Calculations on LaGaSi2 in P-3m1 with PET-MAD-S 1.6 (machine-learned potential) yield a cell volume per atom of 21.7 Å³/atom.